DFT results

Ga2InAlSb4 in Cm was studied in HSE06 hybrid DFT (remark: doubtful: it includes the strain energy of another functional's geometry), where its ΔH_mix relative to InGaSb2 (Cm) and AlGaSb2 (Cm) equals 2.173 meV/atom.